DFT results

According to r2SCAN+rVV10, one Ca atom on suspended single-layer 1T-HfSe2 with a closest-spaced pair of V_Se, one per face (at the transition state for passing through) has a deformation energy of the sheet of 1.93 eV.
According to r2SCAN+rVV10, a single In atom on unsupported pristine monolayer hexagonal BN at 6% equibiaxial tensile strain (at the transition state for passing through) has a deformation energy of the sheet of 10.32 eV.
According to r2SCAN+rVV10, one Hf atom on substrate-free graphene with a V6 hole (one C6 ring removed) and one F attached to each of its 6 rim atoms (at the transition state for passing through) has a deformation energy of the sheet of 2.25 eV.
According to r2SCAN+rVV10, one Ga atom on free-standing monolayer 1H-WSe2 with a vacancy of one W and three of its Se neighbours (cut from the upper face) (at the transition state for passing through) has a deformation energy of the sheet of 0.36 eV.